Calculated properties

We ran HSE12s on CoPt2Cu3 (space group Pmmm) and found that its volume is 13.5 Å³ per atom.
When dimanganese nitride (Mn2N) (space group P-31m) (spins 120° order) is calculated with DFT (PBEsol), the volume is 9.3 Å³ per atom.
When BNT (NaBiTi2O6) (space group R3) (-1.2% biaxial strain in the (0001) plane) is calculated with DFT (PBEsol), the volume is 11.4 Å³ per atom.
We ran MACE-MPA-0 (machine-learned potential) on LaPd2P (space group Cmmm) and found that its volume is 19.8 Å³ per atom.
We ran r2SCAN meta-GGA on LiBi4Ta3O14 (lithium bismuth tantalum oxide) (space group C2/c) and found that its volume is 13.6 Å³ per atom.
When the Cu-Au-Li compound CuAuLi8 (space group I41/a) (+0.5% biaxial strain in the (001) plane) is calculated with CHGNet 0.3.0 (machine-learned potential), the volume is 16.2 Å³ per atom.
We ran r2SCAN meta-GGA on the W-Ag compound WAg (space group Pm-3m) (at 6 GPa) and found that its volume is 15.9 Å³ per atom.
When CAl4Cl6O (space group R3m) is calculated with r²SCAN+D3(BJ), the volume is 26.2 Å³ per atom.
We ran CHGNet 0.3.0 (machine-learned potential) on NaAgCdSeS (space group P3m1) (-1.5% uniaxial strain along [1-100]) and found that its volume is 23.7 Å³ per atom.
We ran DFT (PBEsol) on ordered Hg0.4Cd0.6S0.8Te0.2 (space group R3m) (+1.5% biaxial strain in the (10-10) plane) and found that its volume is 27.1 Å³ per atom.
We ran rVV10 on Ni2Se (space group Cmcm) (+1% uniaxial strain along [001]) and found that its volume is 16.1 Å³ per atom.
We ran DFT (PBEsol) on the Ti-Mo-Ni compound Ti5Mo4Ni (space group P4/mmm) and found that its volume is 14.9 Å³ per atom.
We ran DFT (PBEsol) on Co2Ga2Ge (cobalt gallium germanide) (space group P-3m1) and found that its volume is 13.3 Å³ per atom.
When the Pt-Ni-In compound Pt2Ni3In4 (space group P3m1) is calculated with HSE06 hybrid DFT, the volume is 17.5 Å³ per atom.
We ran DFT (PBEsol) on BaRa2Al3Si3H3 (space group R3) and found that its volume is 21.2 Å³ per atom.
When the Al-Pt-Ni compound Al5PtNi2 (space group I4/mmm) is calculated with optPBE-vdW, the volume is 13.7 Å³ per atom.